DFT results

With HISS, we obtain for the (110) surface of CdZnS2 in Pmc21 (3.4 Å film) a theoretical bandgap of 3.8 eV.